With DFT (r2SCAN), we obtain for an O atom (bonded to 2 In and 1 Ga; 3.11 Å from the defect) at an O vacancy (charge +2; the missing O was bonded to 2 In and 1 Zn; nearest metals In at 2.2 Å, Ga at 2.4 Å, Zn at 2.7 Å, Ga at 3.0 Å and In at 3.0 Å) in glassy InGaZnO₄ (remark: not checked against measurements; a learned potential made the glass; without the cell's charged background, about 0.2 eV higher per unit of positive charge; with the core hole its sign may differ) an initial-state contribution to the O 1s binding energy shift from the average over O atoms in the defect-free film of 0.38 eV and a change in the atom's initial-state O 1s binding energy on introducing the defect of 0.13 eV.